DFT results

- O interstitial in amorphous Ga-Zn-O (Ga:Zn = 1:1), site adopting a peroxide structure at charge 0, where one O sits 1.92 and 1.93 Å from two Ga and the other 2.04 and 2.13 Å from two Zn: DD-PBE0 (remark: a learned potential made the glass; not checked against measurements, and a related check on crystals missed; a single hole may be bound too weakly; one site in one model; may include the glass's own relaxation; includes a lasting rearrangement of the glass; a lower form of another sort isn't counted) U_eff -1.20 eV